Crystal, Symmetry, Method, Heat of formation [eV atom⁻¹]
WTc, Pm-3m, r2SCAN, 0.05
Te2S, C2, r2SCAN, 0.03
GeCl3, R-3, rev-vdW-DF2, -0.98
Na8PdBi7Sb2, P4/mmm, r2SCAN, -0.36
Nb5Si3B, P63/mcm, r2SCAN, -0.75
LaTaF8, P-4, r2SCAN, -3.88
LiZrPtTl, F-43m, r2SCAN+rVV10, -0.65
Y2RuPd, Fm-3m, r2SCAN, -0.62